Calculated properties

Task: estimate the MS-PBEl result for the (100) facet of Pt3Pd7 (space group C2/m, no. 12) (6.9 Å film).
Answer: work function Φ 4.65 eV